According to HSE06, Se substituting for Ge or Si at the C49-TiSi$_{2}$(010)/Si$_{0.5}$Ge$_{0.5}$(001) interface (areal density 1.62 × 10¹⁴ cm⁻²) (remark: a lone dopant may differ; an idealized interface; the same calculation in r2SCAN failed its lab check) has a segregation energy (from the interior of Si0.5Ge0.5) of -2.96 eV, a segregation energy (from the interior of C49-TiSi2) of -2.62 eV and a partition energy (inside C49-TiSi2 less inside Si0.5Ge0.5) of -0.34 eV.